Calculated properties

gallium mononitride, Ga-site Tc, charge +2, spin 1, about C3v symmetry, nucleus: Ga with 4 N at 1.94 to 1.96 Å, 5.53 Å from the atom with the most spin, mean of 3 alike / r2SCAN on HSE06 geometries (remark: the isotropic part lacks core polarization; in a test radical the isotropic part was over 25% off the all-electron value) / Fermi contact term for ⁶⁹Ga 1.11 MHz / dipolar hyperfine coupling T(⁶⁹Ga) (A∥ = A_iso + 2T) 0.14 MHz